C6H6 adlayer on the Si-terminated C54 TiSi2(111) surface, surface cell area 1.82 nm² by RPBE//rev-vdW-DF2 (remark: not checked against measurements; at best metastable in rev-vdW-DF2; a forced packing, past saturation; lies above a mixture of thinner and denser layers in rev-vdW-DF2) → mean energy of adsorption per adsorbed species at 3.9 nm⁻² (more negative = stronger binding, zero = unbound) 2.02 eV
overlayer of NO on Si-terminated NbSi2(10-12), surface cell area 1.53 nm² by RPBE//rev-vdW-DF2 (remark: not checked against measurements; the surface itself rearranges; at best metastable in rev-vdW-DF2) → mean energy of adsorption per adsorbed species at 0.7 nm⁻² (more negative = stronger binding, zero = unbound) -1.94 eV, mean energy of adsorption per adsorbed species at 2.6 nm⁻² (more negative = stronger binding, zero = unbound) -1.75 eV, mean energy of adsorption per adsorbed species at 7.2 nm⁻² (more negative = stronger binding, zero = unbound) -1.55 eV, mean energy of adsorption per adsorbed species at 7.8 nm⁻² (more negative = stronger binding, zero = unbound) -1.54 eV, mean energy of adsorption per adsorbed species at 9.8 nm⁻² (more negative = stronger binding, zero = unbound) -1.31 eV, mean energy of adsorption per adsorbed species at 10.4 nm⁻² (more negative = stronger binding, zero = unbound) -1.21 eV
NO/ZrSi2(021) adlayer (Si-terminated substrate, axes c < a < b), surface cell area 0.92 nm² by rev-vdW-DF2 (remark: not checked against measurements; lies above a mixture of thinner and denser layers in rev-vdW-DF2) → mean energy of adsorption per adsorbed species at 3.3 nm⁻² (more negative = stronger binding, zero = unbound) -2.61 eV
PF3 adlayer on the Co/Si-terminated CoSi(100) surface, surface cell area 1.17 nm² by RPBE//rev-vdW-DF2 (remark: not checked against measurements) → mean energy of adsorption per adsorbed species at 0.9 nm⁻² (more negative = stronger binding, zero = unbound) -1.29 eV, mean energy of adsorption per adsorbed species at 1.7 nm⁻² (more negative = stronger binding, zero = unbound) -1.27 eV, mean energy of adsorption per adsorbed species at 2.6 nm⁻² (more negative = stronger binding, zero = unbound) -1.24 eV, mean energy of adsorption per adsorbed species at 3.4 nm⁻² (more negative = stronger binding, zero = unbound) -1.21 eV, mean energy of adsorption per adsorbed species at 4.3 nm⁻² (more negative = stronger binding, zero = unbound) -1.14 eV, mean energy of adsorption per adsorbed species at 5.1 nm⁻² (more negative = stronger binding, zero = unbound) -1.08 eV